Within DD-PBE0 on HSE06 geometries, the point defect V_Al in θ-aluminum oxide (C2/m) (charge -1, spin 1, on the Al site with 4 O at a mean 1.77 Å, about C2h symmetry, nucleus: Al with 6 O at 1.89 to 1.96 Å, part of the defect, 3.61 Å from the atom with the most spin) (remark: the isotropic part lacks core polarization) is found to have an isotropic ²⁷Al HFCC of -0.43 MHz and a ²⁷Al anisotropic hyperfine constant b (A∥ = a + 2b) of 0.42 MHz.
The point defect Al_N in aluminum nitride (AlN) (charge +1, spin 3/2, about C3v symmetry, nucleus: Al with 4 N at 1.87 to 1.90 Å, 4.91 Å from the atom with the most spin, mean of 6 alike) was studied in r²SCAN on HSE06 geometries (remark: the isotropic part lacks core polarization), where its isotropic ²⁷Al HFCC equals 4.61 MHz and its ²⁷Al anisotropic hyperfine constant b (A∥ = a + 2b) equals 0.58 MHz.